## tetragonal rutile tin dioxide, Ca_Sn, charge 0, spin 1, about C2v symmetry, nucleus: Sn with 6 O at 2.04 to 2.07 Å, 4.73 Å from the atom with the most spin, mean of 4 alike
PBEsol on HSE06 geometries results
remark: the isotropic part lacks core polarization
isotropic ¹¹⁹Sn hyperfine coupling a: 17.2 MHz
axial ¹¹⁹Sn hyperfine coupling b (A∥ = a + 2b): -0.11 MHz